a single Pt adatom on Ru(0001) under 1.5% of biaxial tension by transition-state theory on RPBE with r2SCAN+rVV10's prefactor (remark: not checked against measurements) -> adatom hop rate per path along the easy diffusion direction at 25 °C 2.1e+07 s⁻¹, adatom hop rate per path along the easy diffusion direction at 100 °C 2.1e+08 s⁻¹, adatom hop rate per path along the easy diffusion direction at 250 °C 3e+09 s⁻¹, adatom hop rate per path along the easy diffusion direction at 400 °C 1.3e+10 s⁻¹